First-principles data

r²SCAN+rVV10 gives Fr2SnS4 [No. 12] a mean Bader atomic volume of francium of 43.4 Å^3, a mean Bader atomic volume of tin of 19.1 Å^3 and a mean Bader atomic volume of sulfur of 34.1 Å^3. r²SCAN gives BaPdGa [No. 12] a mean Bader atomic volume of barium of 29.6 Å^3, a mean Bader atomic volume of palladium of 25.8 Å^3 and a mean Bader atomic volume of gallium of 27.6 Å^3. r²SCAN predicts that BaLaZrN3 [No. 11] has a mean Bader atomic volume of barium of 24.7 Å^3, a mean Bader atomic volume of lanthanum of 20.0 Å^3, a mean Bader atomic volume of zirconium of 12.0 Å^3 and a mean Bader atomic volume of nitrogen of 16.4 Å^3. r²SCAN predicts that Y2Cr3O12 [Pba2] has a mean Bader atomic volume of yttrium of 12.6 Å^3, a mean Bader atomic volume of chromium of 7.2 Å^3 and a mean Bader atomic volume of oxygen of 16.7 Å^3. r²SCAN+rVV10 gives C6H12BNO6 [No. 20] a mean Bader atomic volume of carbon of 7.0 Å^3, a mean Bader atomic volume of hydrogen of 5.4 Å^3, a mean Bader atomic volume of boron of 1.2 Å^3, a mean Bader atomic volume of oxygen of 16.1 Å^3 and a mean Bader atomic volume of nitrogen of 15.3 Å^3. r²SCAN gives Cu2MnCr3Se8 [No. 166] a mean Bader atomic volume of copper of 14.9 Å^3, a mean Bader atomic volume of manganese of 10.7 Å^3, a mean Bader atomic volume of chromium of 10.5 Å^3 and a mean Bader atomic volume of selenium of 26.0 Å^3. r²SCAN predicts that SrMgPdAg [No. 160] has a mean Bader atomic volume of strontium of 21.6 Å^3, a mean Bader atomic volume of magnesium of 8.8 Å^3, a mean Bader atomic volume of palladium of 35.4 Å^3 and a mean Bader atomic volume of silver of 32.7 Å^3. r²SCAN+rVV10 gives PO2F [P212121] a mean Bader atomic volume of phosphorus of 2.9 Å^3, a mean Bader atomic volume of oxygen of 16.0 Å^3 and a mean Bader atomic volume of fluorine of 13.6 Å^3. r²SCAN gives Ti5In2Sb [No. 139] a mean Bader atomic volume of titanium of 14.0 Å^3, a mean Bader atomic volume of indium of 24.1 Å^3 and a mean Bader atomic volume of antimony of 28.2 Å^3. r²SCAN gives Ta4Co5As5 [No. 82] a mean Bader atomic volume of tantalum of 13.9 Å^3, a mean Bader atomic volume of cobalt of 13.1 Å^3 and a mean Bader atomic volume of arsenic of 20.1 Å^3. r²SCAN predicts that Li3BaReN3 [No. 148] has a mean Bader atomic volume of lithium of 3.2 Å^3, a mean Bader atomic volume of barium of 23.0 Å^3, a mean Bader atomic volume of rhenium of 16.5 Å^3 and a mean Bader atomic volume of nitrogen of 17.9 Å^3. r²SCAN gives YAgAs2 [No. 129] a mean Bader atomic volume of yttrium of 15.2 Å^3, a mean Bader atomic volume of silver of 17.8 Å^3 and a mean Bader atomic volume of arsenic of 24.5 Å^3.